At the r²SCAN level, the (001) surface plane of Hf<sub>2</sub>Zr<sub>2</sub>C<sub>3</sub> (space group P-1, triclinic) (11.2 Å thick) shows a vacuum work function of 3.11 eV.
According to HSE06, the (100) surface plane of BaCuGe<sub>3</sub> (space group I4mm, tetragonal) (4.5 Å thick) has a vacuum work function of 3.67 eV.
At the WC level, the (001) surface plane of rubidium (space group I4/mmm, tetragonal) (21.3 Å thick) shows a vacuum work function of 0.77 eV. When Rb (phase not stated) is measured, the work function is 2.16 eV (relatively uncertain value, photoemission).
According to PBEsol+SOC, the (010) surface of GdRu2B2 (space group Fddd) (8.9 Å film) has a vacuum work function of 4.19 eV.
According to HSE06, the (110) surface plane of AgZn<sub>4</sub> (space group I4/m, tetragonal) (8.7 Å thick) has a vacuum work function of 4.09 eV.
According to PBEsol, the (0001) surface of Ag5Al2 (space group R-3m) (15.8 Å film) (remark: doubtful) has a vacuum work function of 4.64 eV.
At the LDA level, the (100) surface plane of Ti<sub>2</sub>RuSi<sub>2</sub> (space group P4/mbm, tetragonal) (12.3 Å thick) shows a vacuum work function of 4.52 eV.
According to PBEsol, the (110) surface plane of Mg<sub>4</sub>RhNi (space group P4/mmm, tetragonal) (4.4 Å thick) has a vacuum work function of 3.74 eV.
At the r²SCAN level, a (100) slab of SrAu<sub>4</sub>ZnIn (thickness ≈ 7 Å, Cu substituted for the outermost Au) shows a vacuum work function of 4.00 eV.
According to r²SCAN, the (100) surface plane of YZn<sub>2</sub>Ga<sub>2</sub> (space group I4/mmm, tetragonal) (6.1 Å thick) has a vacuum work function of 4.32 eV.
At the PBEsol level, a (100) slab of TiNi<sub>2</sub>Al<sub>5</sub> (~8 Å thick, indexed on the ordered crystal's axes, outermost Al replaced by Pt) shows a vacuum work function of 4.83 eV.
At the MS-PBEl level, a (110) film of Pd3In2Sb (about 12 Å thick (on the ordered crystal's own axes)) shows a vacuum work function of 4.32 eV.